compound; symmetry; case; theory; energy of substitution [eV]
Zr2Si2TeSe; P4mm, no. 99; Ge replacing Si, 1 in 8; HSE06; 0.1